First-principles data

According to a collision-limit estimate on CCSD(T)//PBE0-D3(BJ), the gas-phase reaction MgCp2(NH2Me) → MgCp2 + MeNH2 (remark: not checked against measurements; at the collision or kT/h limit) has a maximum possible log10 k∞ at 300 °C, k∞ in s⁻¹ of 13.1.
At the a collision-limit estimate on PBE0-D3(BJ) level, the gas-phase reaction Hf(NH2)(NMe2)3 → Hf(NMe2)3 + NH2 (remark: not checked against measurements) shows a maximum possible log10 k∞ at 200 °C, k∞ in s⁻¹ of -29.8, a maximum possible log10 k∞ at 300 °C, k∞ in s⁻¹ of -21.6 and a maximum possible log10 k∞ at 400 °C, k∞ in s⁻¹ of -15.8.
At the a collision-limit estimate on ωB97M-V//PBE0-D3(BJ) level, the gas-phase reaction Hf(iBu)(OMe)3 → Hf(OMe)3 + iBu (remark: not checked against measurements) shows a maximum possible log10 k∞ at 200 °C, k∞ in s⁻¹ of -12.4, a maximum possible log10 k∞ at 300 °C, k∞ in s⁻¹ of -6.4 and a maximum possible log10 k∞ at 400 °C, k∞ in s⁻¹ of -2.2.
At the a collision-limit estimate on ωB97M(2)//PBE0-D3(BJ) level, the gas-phase reaction MoF4(OH) → MoF3(OH) + F (remark: not checked against measurements) shows a maximum possible log10 k∞ at 200 °C, k∞ in s⁻¹ of -29.0, a maximum possible log10 k∞ at 300 °C, k∞ in s⁻¹ of -20.9 and a maximum possible log10 k∞ at 400 °C, k∞ in s⁻¹ of -15.2.
According to a collision-limit estimate on r2SCAN-D4//PBE0-D3(BJ), the gas-phase reaction Os(CO)5 → Os(CO)4 + CO (remark: not checked against measurements) has a maximum possible log10 k∞ at 200 °C, k∞ in s⁻¹ of -3.4, a maximum possible log10 k∞ at 300 °C, k∞ in s⁻¹ of 0.4 and a maximum possible log10 k∞ at 400 °C, k∞ in s⁻¹ of 3.0.
According to a collision-limit estimate on r2SCAN-D4//PBE0-D3(BJ), the gas-phase reaction WF3Cl3 → WF2Cl3 + F (remark: not checked against measurements) has a maximum possible log10 k∞ at 200 °C, k∞ in s⁻¹ of -29.9, a maximum possible log10 k∞ at 300 °C, k∞ in s⁻¹ of -21.6 and a maximum possible log10 k∞ at 400 °C, k∞ in s⁻¹ of -15.8.
According to a collision-limit estimate on r2SCAN-D4//PBE0-D3(BJ), the gas-phase reaction NCl3 → NCl2 + Cl (remark: not checked against measurements) has a maximum possible log10 k∞ at 200 °C, k∞ in s⁻¹ of 2.9, a maximum possible log10 k∞ at 300 °C, k∞ in s⁻¹ of 5.4 and a maximum possible log10 k∞ at 400 °C, k∞ in s⁻¹ of 7.1.
At the a collision-limit estimate on ωB97M(2)//PBE0-D3(BJ) level, the gas-phase reaction AlCl(NH2)2 → Al(NH2)2 + Cl (remark: not checked against measurements) shows a maximum possible log10 k∞ at 200 °C, k∞ in s⁻¹ of -39.1, a maximum possible log10 k∞ at 300 °C, k∞ in s⁻¹ of -29.3 and a maximum possible log10 k∞ at 400 °C, k∞ in s⁻¹ of -22.5.
At the a collision-limit estimate on ωB97M(2)//PBE0-D3(BJ) level, the gas-phase reaction Hf(NH2)2(NMe2)2 → Hf(NH2)(NMe2)2 + NH2 (remark: not checked against measurements) shows a maximum possible log10 k∞ at 200 °C, k∞ in s⁻¹ of -30.9, a maximum possible log10 k∞ at 300 °C, k∞ in s⁻¹ of -22.5 and a maximum possible log10 k∞ at 400 °C, k∞ in s⁻¹ of -16.5.
At the a collision-limit estimate on ωB97M-V//PBE0-D3(BJ) level, the gas-phase reaction Ga(mmp) → Ga + mmp (mmp: 1-methoxy-2-methyl-2-propoxo) (remark: not checked against measurements) shows a maximum possible log10 k∞ at 200 °C, k∞ in s⁻¹ of -29.6, a maximum possible log10 k∞ at 300 °C, k∞ in s⁻¹ of -21.5 and a maximum possible log10 k∞ at 400 °C, k∞ in s⁻¹ of -15.7.
According to a collision-limit estimate on PBE0-D3(BJ), the gas-phase reaction P(OiPr)3 → P(OiPr)2 + OiPr (remark: not checked against measurements) has a maximum possible log10 k∞ at 200 °C, k∞ in s⁻¹ of -20.2, a maximum possible log10 k∞ at 300 °C, k∞ in s⁻¹ of -13.0 and a maximum possible log10 k∞ at 400 °C, k∞ in s⁻¹ of -8.0.
At the a collision-limit estimate on CCSD(T)//PBE0-D3(BJ) level, the gas-phase reaction Ti(NMe2)(OMe)3 → Ti(NMe2)(OMe)2 + OMe (remark: not checked against measurements) shows a maximum possible log10 k∞ at 200 °C, k∞ in s⁻¹ of -26.2, a maximum possible log10 k∞ at 300 °C, k∞ in s⁻¹ of -18.3 and a maximum possible log10 k∞ at 400 °C, k∞ in s⁻¹ of -12.8.
According to a collision-limit estimate on PBE0-D3(BJ), the gas-phase reaction TiFCl3 → TiFCl2 + Cl (remark: not checked against measurements) has a maximum possible log10 k∞ at 200 °C, k∞ in s⁻¹ of -23.8, a maximum possible log10 k∞ at 300 °C, k∞ in s⁻¹ of -16.6 and a maximum possible log10 k∞ at 400 °C, k∞ in s⁻¹ of -11.6.
At the a collision-limit estimate on ωB97M(2)//PBE0-D3(BJ) level, the gas-phase reaction BiBr2 → BiBr + Br (remark: not checked against measurements; spin-orbit coupling is treated only roughly) shows a maximum possible log10 k∞ at 200 °C, k∞ in s⁻¹ of -8.1, a maximum possible log10 k∞ at 300 °C, k∞ in s⁻¹ of -4.0 and a maximum possible log10 k∞ at 400 °C, k∞ in s⁻¹ of -1.2.
At the a collision-limit estimate on ωB97M(2)//PBE0-D3(BJ) level, the gas-phase reaction YCl2(OiPr) → YCl2 + OiPr (remark: not checked against measurements) shows a maximum possible log10 k∞ at 200 °C, k∞ in s⁻¹ of -36.4, a maximum possible log10 k∞ at 300 °C, k∞ in s⁻¹ of -26.8 and a maximum possible log10 k∞ at 400 °C, k∞ in s⁻¹ of -20.0.
At the a collision-limit estimate on r2SCAN-D4//PBE0-D3(BJ) level, the gas-phase reaction NiCl2(NCMe) → NiCl2 + MeCN (NCMe: acetonitrile) (remark: not checked against measurements) shows a maximum possible log10 k∞ at 200 °C, k∞ in s⁻¹ of 5.2, a maximum possible log10 k∞ at 300 °C, k∞ in s⁻¹ of 6.9 and a maximum possible log10 k∞ at 400 °C, k∞ in s⁻¹ of 8.2.
At the a collision-limit estimate on r2SCAN-D4//PBE0-D3(BJ) level, the gas-phase reaction HfCp2(NMe2)2 → HfCp2(NMe2) + NMe2 (remark: not checked against measurements) shows a maximum possible log10 k∞ at 200 °C, k∞ in s⁻¹ of -11.3, a maximum possible log10 k∞ at 300 °C, k∞ in s⁻¹ of -5.8 and a maximum possible log10 k∞ at 400 °C, k∞ in s⁻¹ of -2.0.
According to a collision-limit estimate on PBE0-D3(BJ), the gas-phase reaction Si5H12 → Si(SiH3)3 + SiH3 (remark: not checked against measurements) has a maximum possible log10 k∞ at 200 °C, k∞ in s⁻¹ of -13.8, a maximum possible log10 k∞ at 300 °C, k∞ in s⁻¹ of -8.0 and a maximum possible log10 k∞ at 400 °C, k∞ in s⁻¹ of -4.0.
At the a collision-limit estimate on r2SCAN-D4//PBE0-D3(BJ) level, the gas-phase reaction AlMe2(SiH3) → AlMe2 + SiH3 (remark: not checked against measurements) shows a maximum possible log10 k∞ at 200 °C, k∞ in s⁻¹ of -13.3, a maximum possible log10 k∞ at 300 °C, k∞ in s⁻¹ of -8.0 and a maximum possible log10 k∞ at 400 °C, k∞ in s⁻¹ of -4.3.
According to a collision-limit estimate on ωB97M(2)//PBE0-D3(BJ), the gas-phase reaction Sn(tBu)(NMe2)3 → Sn(tBu)(NMe2)2 + NMe2 (remark: not checked against measurements) has a maximum possible log10 k∞ at 200 °C, k∞ in s⁻¹ of -7.2, a maximum possible log10 k∞ at 300 °C, k∞ in s⁻¹ of -2.4 and a maximum possible log10 k∞ at 400 °C, k∞ in s⁻¹ of 1.0.
According to a collision-limit estimate on PBE0-D3(BJ), the gas-phase reaction ZnCl2(OH2) → ZnCl2 + H2O (remark: not checked against measurements) has a maximum possible log10 k∞ at 200 °C, k∞ in s⁻¹ of 9.7, a maximum possible log10 k∞ at 300 °C, k∞ in s⁻¹ of 10.6 and a maximum possible log10 k∞ at 400 °C, k∞ in s⁻¹ of 11.3.
According to a collision-limit estimate on r2SCAN-D4//PBE0-D3(BJ), the gas-phase reaction [InH2(OH)]2 → 2 InH2(OH) (remark: not checked against measurements) has a maximum possible log10 k∞ at 200 °C, k∞ in s⁻¹ of -3.6, a maximum possible log10 k∞ at 300 °C, k∞ in s⁻¹ of 0.2 and a maximum possible log10 k∞ at 400 °C, k∞ in s⁻¹ of 2.9.
According to a collision-limit estimate on CCSD(T)//PBE0-D3(BJ), the gas-phase reaction Li(OH) → Li + OH (remark: not checked against measurements) has a maximum possible log10 k∞ at 200 °C, k∞ in s⁻¹ of -31.3, a maximum possible log10 k∞ at 300 °C, k∞ in s⁻¹ of -23.1 and a maximum possible log10 k∞ at 400 °C, k∞ in s⁻¹ of -17.3.
According to a collision-limit estimate on ωB97M-V//PBE0-D3(BJ), the gas-phase reaction Pd(MeCp)(allyl) → Pd(MeCp) + allyl (remark: not checked against measurements; unsure, as CCSD(T) disagrees) has a maximum possible log10 k∞ at 200 °C, k∞ in s⁻¹ of -10.3, a maximum possible log10 k∞ at 300 °C, k∞ in s⁻¹ of -4.9 and a maximum possible log10 k∞ at 400 °C, k∞ in s⁻¹ of -1.2.